Calculated properties

formula; symmetry; system; theory; remark; result
rhombohedral Sc2PSe; R-3m; -; r²SCAN+D3(BJ); -; computed bandgap energy 0.00 eV
tetragonal Tl2SeI4; I4/mmm; (101) face, d_slab = 5.9 Å; r2SCAN; -; ionization potential 5.56 eV
NbW4Mo; P3m1; neutral W vacancy (next to 3 Mo, 2 Nb and 3 W), 36-atom cell; PBEsol; -; near-Fermi-level density of states (DOS, window half-width ≈ 0.4 eV) 0.521 states/eV per atom
trigonal SrMgZn2Ge2; P-3m1; -; PET-OMat-S (machine-learned potential); -; "single-crystal elastic constant C44 15.95 GPa; ν_VRH 0.363; vL (polycrystal) 3.423 km s⁻¹; polycrystalline shear wave velocity 1.585 km s⁻¹; ΘD (elastic) 192.0 K"
tetragonal CaIrPtSi2; P4/nmm; (100) face, d_slab = 6.1 Å; PBEsol; -; near-Fermi-level density of states (DOS, window half-width ≈ 0.2 eV) 0.551 states/eV per atom
hexagonal Y6RuGa2; P-62m; -; HSE06; -; near-Fermi-level density of states (DOS, window half-width ≈ 0.2 eV) 0.809 states/eV per atom
hexagonal Sc3NiAl5; P-62m; (10-10) face, d_slab = 5.8 Å; HSE06; doubtful: it includes the strain energy of another functional's geometry; γ_surf 1.68 J/m^2
NbPt6Sn; P4/mmm; neutral Pt-on-Sn antisite, 32-atom cell, from the pure elements; HSE06; doubtful: it includes the strain energy of another functional's geometry; ΔEf 0.80 eV
trigonal Sn2S3Te; P3m1; -; r²SCAN+rVV10; -; near-Fermi-level density of states (DOS, window half-width ≈ 0.4 eV) 0.199 states/eV per atom
orthorhombic HfTiSi; Pnma; (010) face, d_slab = 7.3 Å; r²SCAN+SOC; -; work function Φ 3.77 eV
hexagonal HfZr6In; P-6m2; Ta incorporated on the Zr sublattice (Ta_Zr) (site 1 of 2), Ta doping level: 8.33%; r²SCAN-L; -; near-Fermi-level density of states (DOS, window half-width ≈ 0.4 eV) 1.005 states/eV per atom
Rb2NaCrF6; Fm-3m; (110) surface, 11.9 Å film; HSE06; -; total magnetic moment per atom 0.30 μB per atom